beta-Se$_{2}$Br$_{2}$ by r2SCAN+rVV10 shifted to the HSE06 gap => calculated absorption edge offset above E$_{g}$ 0.27 eV, optical absorption edge at 10 μm⁻¹ (direct transitions only) 2.89 eV, coefficient of direct absorption for 589 nm light 0.00 per μm, ideal PCE at 0.5 μm absorber thickness (direct transitions only) 6.6 %
InScMgI$_{6}$ (space group P312, No. 149) by r2SCAN+rVV10 shifted to the HSE06 gap => calculated absorption edge offset above E$_{g}$ 0.24 eV, optical absorption edge at 10 μm⁻¹ (direct transitions only) 2.73 eV, coefficient of direct absorption for 589 nm light 0.00 per μm, ideal PCE at 0.5 μm absorber thickness (direct transitions only) 10.4 %
ScAgBaSe$_{3}$ (space group Cmcm, No. 63) by r2SCAN+rVV10 shifted to the HSE06 gap => calculated absorption edge offset above E$_{g}$ 0.31 eV, optical absorption edge at 10 μm⁻¹ (direct transitions only) 2.88 eV, coefficient of direct absorption for 589 nm light 1.8 per μm, ideal PCE at 0.5 μm absorber thickness (direct transitions only) 16.5 %
Sr2ZnBiN (space group P21/m) by r2SCAN shifted to the HSE06 gap + spin-orbit coupling => calculated absorption edge offset above E$_{g}$ 0.26 eV, optical absorption edge at 10 μm⁻¹ (direct transitions only) 1.87 eV, coefficient of direct absorption for 589 nm light 21 per μm, ideal PCE at 0.5 μm absorber thickness (direct transitions only) 16.3 %
TiInCu$_{3}$S$_{4}$ (space group P2$_{1}$/m, No. 11) by r2SCAN shifted to the HSE06 gap => calculated absorption edge offset above E$_{g}$ 0.40 eV, optical absorption edge at 10 μm⁻¹ (direct transitions only) 2.81 eV, coefficient of direct absorption for 589 nm light 0.00 per μm, ideal PCE at 0.5 μm absorber thickness (direct transitions only) 8.7 %
LiFeAsO$_{7}$C (space group P1, No. 1) by r2SCAN+U shifted to the HSE06 gap => calculated absorption edge offset above E$_{g}$ 0.04 eV, optical absorption edge at 10 μm⁻¹ (direct transitions only) 2.14 eV, ideal PCE at 0.5 μm absorber thickness (direct transitions only) 29.0 %
AuTeI (space group P21/c) by r2SCAN+rVV10 shifted to the HSE06 gap => calculated absorption edge offset above E$_{g}$ 0.07 eV, optical absorption edge at 10 μm⁻¹ (direct transitions only) 1.65 eV, coefficient of direct absorption for 589 nm light 36 per μm, ideal PCE at 0.5 μm absorber thickness (direct transitions only) 30.4 %
RhAsCl$_{2}$ (space group P3m1, No. 156) by r2SCAN+rVV10 shifted to the HSE06 gap => calculated absorption edge offset above E$_{g}$ 0.40 eV, optical absorption edge at 10 μm⁻¹ (direct transitions only) 3.06 eV, coefficient of direct absorption for 589 nm light 0.00 per μm, ideal PCE at 0.5 μm absorber thickness (direct transitions only) 5.1 %
Eu$_{2}$Ba$_{3}$Si$_{2}$N$_{6}$ (space group C2/c, No. 15) by r2SCAN shifted to the HSE06 gap => calculated absorption edge offset above E$_{g}$ 0.07 eV, optical absorption edge at 10 μm⁻¹ (direct transitions only) 1.43 eV, coefficient of direct absorption for 589 nm light 15 per μm, ideal PCE at 0.5 μm absorber thickness (direct transitions only) 31.0 %
NaRhF6 (space group C2/m) by r2SCAN shifted to the HSE06 gap => calculated absorption edge offset above E$_{g}$ 0.06 eV, optical absorption edge at 10 μm⁻¹ (direct transitions only) 2.04 eV, coefficient of direct absorption for 589 nm light 20 per μm, ideal PCE at 0.5 μm absorber thickness (direct transitions only) 9.4 %
monoclinic MoNbCrO6 (space group No. 15) by r2SCAN+U shifted to the HSE06 gap => calculated absorption edge offset above E$_{g}$ 0.34 eV, optical absorption edge at 10 μm⁻¹ (direct transitions only) 2.89 eV, coefficient of direct absorption for 589 nm light 6.3 per μm, ideal PCE at 0.5 μm absorber thickness (direct transitions only) 23.4 %
hexagonal Ge$_{2}$Sb$_{2}$Te$_{5}$ (space group P$\bar{3}$m1, No. 164) by r2SCAN+rVV10 shifted to the HSE06 gap => calculated absorption edge offset above E$_{g}$ 0.08 eV, optical absorption edge at 10 μm⁻¹ (direct transitions only) 1.07 eV, coefficient of direct absorption for 589 nm light 130 per μm, ideal PCE at 0.5 μm absorber thickness (direct transitions only) 15.5 %
AgLi$_{2}$P$_{2}$O$_{7}$ (space group C2/c, No. 15) by r2SCAN shifted to the HSE06 gap => calculated absorption edge offset above E$_{g}$ 0.05 eV, optical absorption edge at 10 μm⁻¹ (direct transitions only) 2.46 eV, coefficient of direct absorption for 589 nm light 0.00 per μm, ideal PCE at 0.5 μm absorber thickness (direct transitions only) 5.3 %
Li3TmBi2Se6 (space group C2/m) by r2SCAN shifted to the HSE06 gap (remark: 4f levels left out) => calculated absorption edge offset above E$_{g}$ 0.52 eV, optical absorption edge at 10 μm⁻¹ (direct transitions only) 2.85 eV, coefficient of direct absorption for 589 nm light 0.00 per μm, ideal PCE at 0.5 μm absorber thickness (direct transitions only) 7.3 %
monoclinic Cd2CuTeO6 (space group No. 12) by r2SCAN shifted to the HSE06 gap => calculated absorption edge offset above E$_{g}$ 0.28 eV, optical absorption edge at 10 μm⁻¹ (direct transitions only) 2.95 eV, coefficient of direct absorption for 589 nm light 0.00 per μm, ideal PCE at 0.5 μm absorber thickness (direct transitions only) 5.2 %
SrGeP2 (space group C2/c) by r2SCAN shifted to the HSE06 gap => calculated absorption edge offset above E$_{g}$ 0.41 eV, optical absorption edge at 10 μm⁻¹ (direct transitions only) 2.56 eV, coefficient of direct absorption for 589 nm light 2.1 per μm, ideal PCE at 0.5 μm absorber thickness (direct transitions only) 18.9 %
rhombohedral Sn$_{2}$K$_{2}$O$_{3}$ by r2SCAN shifted to the HSE06 gap => calculated absorption edge offset above E$_{g}$ 0.02 eV, optical absorption edge at 10 μm⁻¹ (direct transitions only) 2.87 eV, coefficient of direct absorption for 589 nm light 4.9 per μm, ideal PCE at 0.5 μm absorber thickness (direct transitions only) 27.4 %
CdHg$_{2}$S$_{3}$ (space group Cmc2$_{1}$, No. 36) by r2SCAN+rVV10 shifted to the HSE06 gap => calculated absorption edge offset above E$_{g}$ 0.03 eV, optical absorption edge at 10 μm⁻¹ (direct transitions only) 2.44 eV, coefficient of direct absorption for 589 nm light 8.4 per μm, ideal PCE at 0.5 μm absorber thickness (direct transitions only) 30.7 %
CeTl$_{2}$Cl$_{6}$ (space group P2$_{1}$/c, No. 14) by r2SCAN+rVV10 shifted to the HSE06 gap => calculated absorption edge offset above E$_{g}$ 0.22 eV, optical absorption edge at 10 μm⁻¹ (direct transitions only) 3.53 eV, coefficient of direct absorption for 589 nm light 0.00 per μm, ideal PCE at 0.5 μm absorber thickness (direct transitions only) 7.3 %
TlK$_{2}$AsCl$_{6}$ (space group R3, No. 146) by r2SCAN shifted to the HSE06 gap + spin-orbit coupling => calculated absorption edge offset above E$_{g}$ 0.07 eV, optical absorption edge at 10 μm⁻¹ (direct transitions only) 3.32 eV, coefficient of direct absorption for 589 nm light 0.00 per μm, ideal PCE at 0.5 μm absorber thickness (direct transitions only) 10.5 %
Ge$_{4}$SiSe$_{6}$ (space group Cc, No. 9) by r2SCAN+rVV10 shifted to the HSE06 gap => calculated absorption edge offset above E$_{g}$ 0.12 eV, optical absorption edge at 10 μm⁻¹ (direct transitions only) 2.09 eV, coefficient of direct absorption for 589 nm light 11 per μm, ideal PCE at 0.5 μm absorber thickness (direct transitions only) 24.3 %
Cu$_{2}$Y$_{2}$O$_{5}$ (space group Pnma, No. 62) by r2SCAN shifted to the HSE06 gap => calculated absorption edge offset above E$_{g}$ 0.11 eV, optical absorption edge at 10 μm⁻¹ (direct transitions only) 2.53 eV, coefficient of direct absorption for 589 nm light 0.00 per μm, ideal PCE at 0.5 μm absorber thickness (direct transitions only) 12.1 %
Mo$_{2}$VS$_{4}$ (space group C2/c, No. 15) by r2SCAN shifted to the HSE06 gap => calculated absorption edge offset above E$_{g}$ 0.09 eV, optical absorption edge at 10 μm⁻¹ (direct transitions only) 1.48 eV, coefficient of direct absorption for 589 nm light 28 per μm, ideal PCE at 0.5 μm absorber thickness (direct transitions only) 30.8 %
In$_{2}$Mg$_{3}$Se$_{6}$ (space group R3, No. 146) by r2SCAN+rVV10 shifted to the HSE06 gap => calculated absorption edge offset above E$_{g}$ 0.35 eV, optical absorption edge at 10 μm⁻¹ (direct transitions only) 3.40 eV, coefficient of direct absorption for 589 nm light 0.52 per μm, ideal PCE at 0.5 μm absorber thickness (direct transitions only) 16.4 %